Computed values

In on Zn's site next to a vacancy of Zn in wurtzite ZnO (space group P63mc) (charge +1, spin 1, about Cs symmetry, nucleus: Zn with 4 O at 1.94 to 2.00 Å, 2.0 Å from the atom with the most spin, mean of 2 alike, the lower in isotropic coupling's size of 2 such) was studied in r²SCAN on HSE06 geometries, where its quadrupole coupling constant of ⁶⁷Zn equals 13.4 MHz and its atomic spin population (Voronoi partitioning) equals 0.012 electrons.